crystal & symmetry & functional & computed bandgap energy [eV] \\
\hline
Pd$_{2}$Cu$_{3}$Au$_{3}$ & Immm & hybrid DFT (HSE06) & 0.00 \\
CsTlWS4 & P21/m & r²SCAN+rVV10 & 2.16 \\
TlCaO$_{2}$Br & P2$_{1}$/m & hybrid DFT (HSE06) & 2.81 \\
ordered Ba$_{2.5}$Sr$_{1.5}$Ni & Ibam & DFT (r2SCAN) & 0.00 \\
Rb$_{2}$NbBr$_{4}$Cl$_{2}$ & I4/mmm & hybrid DFT (HSE06) & 1.62 \\
C$_{10}$H$_{6}$Br$_{2}$O$_{2}$S$_{3}$ & P-1 & r²SCAN+rVV10 & 2.81 \\
Ba$_{2}$VO$_{4}$ & Pnma & hybrid DFT (HSE06) & 2.51 \\
K$_{2}$HgCl$_{2}$F$_{2}$ & Pbam & hybrid DFT (HSE06) & 3.91 \\